{"formula": "GeSeS", "sg": "#24", "xc": "DFT (r2SCAN)", "enthalpy of formation [eV atom⁻¹]": -0.35}
{"formula": "TlOH·H2O", "sg": "#36", "xc": "rev-vdW-DF2", "enthalpy of formation [eV atom⁻¹]": -0.94}
{"formula": "FeCrO3", "sg": "#148", "xc": "DFT (r2SCAN)", "enthalpy of formation [eV atom⁻¹]": -2.05}
{"formula": "GdAuTe2", "sg": "#156", "xc": "DFT (r2SCAN)", "enthalpy of formation [eV atom⁻¹]": -0.97}
{"formula": "Cu3MgFe2O8", "sg": "#166", "xc": "DFT (r2SCAN)", "enthalpy of formation [eV atom⁻¹]": -1.37}
{"formula": "La3Pd2Ge2", "sg": "#71", "xc": "DFT (r2SCAN)", "enthalpy of formation [eV atom⁻¹]": -0.92}
{"formula": "chalcopyrite CdGeP2", "sg": "I-42d", "xc": "r2SCAN+rVV10", "enthalpy of formation [eV atom⁻¹]": -0.16, "measured": "formation enthalpy -97.2 kJ/mol, or -0.252 eV/atom"}
{"formula": "Ga2SiTe", "sg": "#115", "xc": "hybrid DFT (HSE06)", "enthalpy of formation [eV atom⁻¹]": -0.19}